{"compound": "hexagonal SnMgSeTe", "space_group": "P63mc, no. 186", "method": "hybrid DFT (HSE06)", "lattice parameter a [Å]": 4.239, "c-axis lattice parameter [Å]": 16.29, "density ρ [g/cc]": 4.579, "average nearest-neighbor distance [Å]": 2.754, "average distance from Sn to its 3 nearest neighbors [Å]": 2.960}
{"compound": "Nb2Cd3Ir3", "space_group": "R-3m", "system": "1 + 1 superlattice", "method": "PET-OMat-S (machine-learned potential)", "ΔE_f [eV atom⁻¹]": 0.09}
{"compound": "trigonal TiNbC", "space_group": "P-3m1, no. 164", "system": "2/2 superlattice", "method": "MACE-MPA-0 (machine-learned potential)", "cell volume per atom [Å³ per atom]": 13.8}
{"compound": "BaSrCuO3", "space_group": "Pmmm", "system": "1 + 1 superlattice", "method": "DFT (r2SCAN)", "density ρ [g/cc]": 5.880, "average nearest-neighbor distance [Å]": 2.171, "lattice parameter a [Å]": 3.668, "lattice parameter b [Å]": 4.031, "c-axis lattice parameter [Å]": 12.86, "average distance from Ba to its 7 nearest neighbors [Å]": 2.689}